{"compound": "clean GaN(10-10)", "system": "Mg atom (bonded to 4 C, and to 2 N of the surface) of intact adsorbed MgCp2, coverage 1.01 per nm²", "method": "r²SCAN+rVV10", "remark": "partly dissociated, with a bond stretched by over 18%", "Mg-C bond length (min) [Å]": 2.34, "longest Mg-C bond distance [Å]": 2.52, "minimum adsorbate–substrate bond length d(Mg–N) [Å]": 2.09, "Mg-N bond length to surface (max) [Å]": 2.15, "height h above the top non-H atom of the adsorbate-free slab [Å]": 1.6}
{"compound": "adsorbate-free Mo(110)", "system": "Mg atom (bonded to 4 C, and to 3 Mo of the surface) of intact adsorbed MgCp2, coverage 0.89 per nm²", "method": "r²SCAN+rVV10", "remark": "partly dissociated, with a bond stretched by over 18%", "Mg-C bond length (min) [Å]": 2.22, "longest Mg-C bond distance [Å]": 2.52, "minimum adsorbate–substrate bond length d(Mg–Mo) [Å]": 2.67, "Mg-Mo bond length to surface (max) [Å]": 2.97, "height h above the top non-H atom of the adsorbate-free slab [Å]": 2.3}